Computed values

Task: estimate the HSE06 result for Sr2Pt4NiSi3 [P-4m2].
Answer: DOS within ~0.4 eV of EF 0.476 states/eV per atom

Task: estimate the HSE06 result for Sn₅Au₃Ni₃La₃Sb [P2, No. 3] (far configuration).
Answer: DOS within ~0.4 eV of EF 0.327 states/eV per atom

Q: What does EV93 give for the neutral C vacancy (Vac_C) (next to 5 Ta and 1 Ti) in VTiTa₃C₅ [I4mm, No. 107] (50-atom host supercell)?
A: The DOS within ~0.4 eV of EF is 0.392 states/eV per atom.

Task: estimate the r²SCAN result for neutral Al on the Ag site (AlAg) (next to 9 Ag and 3 Al) in AlAg₃ [C2/c, No. 15] (32-atom host supercell).
Answer: DOS within ~0.4 eV of EF 0.257 states/eV per atom

Task: estimate the r2SCAN+D3(BJ) result for As on the Se site (AsSe) (next to 3 Zr) in PtZrSe₂Te₂ [P3m1, No. 156] (site fraction 1/8).
Answer: DOS within ~0.4 eV of EF 0.183 states/eV per atom

Q: What does SOGGA give for Zn on the Si site (ZnSi) (site 1 of 3) in Ni₂Co₃Si₁₀ [I4/mmm, No. 139] (Zn doping level: 10%)?
A: The DOS within ~0.4 eV of EF is 0.345 states/eV per atom.

Q: What does rVV10 give for Cu2ZnSnO4 [Pmm2]?
A: The DOS within ~0.4 eV of EF is 0.308 states/eV per atom and the largest atomic spin magnetic moment is 0.504 μ_B.

Task: estimate the r²SCAN result for Y4RhNi3 [Pmm2].
Answer: DOS within ~0.4 eV of EF 0.675 states/eV per atom